reduced-density amorphous InGaZnO4 (ρ = 5.24 g cm⁻³), Zn atom (neighbours O at 1.88, 2.02 and 2.22 Å; H at 1.60 Å; nearest metal Zn at 2.92 Å; 1.6 Å from the defect) at interstitial H (charge -1; as H on metal; nearest metals Zn at 1.6 Å, Zn at 2.6 Å, Ga at 2.7 Å, Zn at 3.1 Å and In at 3.1 Å)
functional: HSE06 ΔSCF on r2SCAN geometries
remark: not checked against measurements; a learned potential made the glass; usually not the lowest form at this charge; without the cell's charged background, about 0.2 eV higher per unit of positive charge
core-level Zn 2p binding-energy shift (relative to its element's mean in the defect-free film): -0.40 eV

amorphous In-Ga-Zn oxide (In:Ga:Zn = 1:1:4), Zn atom (neighbours O at 1.97, 2.01 and 2.02 Å; H at 1.62 Å; nearest metal Zn at 2.82 Å; 1.62 Å from the defect) at an O vacancy holding two H (charge 0; as two H on metals; the missing O was bonded to 1 In and 3 Zn; nearest metals Zn at 1.9 Å, Zn at 2.1 Å, Zn at 2.3 Å, In at 2.6 Å and Zn at 3.1 Å)
functional: LAK ΔSCF on r2SCAN geometries
remark: not checked against measurements; a learned potential made the glass
core-level Zn 2p binding-energy shift (relative to its element's mean in the defect-free film): 0.38 eV

amorphous oxide of In and Zn in the atomic ratio 1:3, Zn atom (neighbours O at 1.94, 1.96 and 1.97 Å; H at 1.74 Å; nearest metal Zn at 3.03 Å; 1.74 Å from the defect) at an O vacancy holding one H (charge +1; as H on metal; the missing O was bonded to 1 In and 3 Zn; nearest metals Zn at 1.9 Å, In at 2.1 Å, Zn at 2.3 Å, Zn at 2.8 Å and Zn at 3.2 Å)
functional: LAK ΔSCF on r2SCAN geometries
remark: not checked against measurements; a learned potential made the glass; without the cell's charged background, about 0.2 eV higher per unit of positive charge
core-level Zn 2p binding-energy shift (relative to its element's mean in the defect-free film): 0.39 eV